Computed values

Task: estimate the LDA result for Cs4F2ICl (P4/mnc) (remark: doubtful: it includes the strain energy of another functional's geometry).
Answer: energy relative to the P4/m order 20.28 meV/atom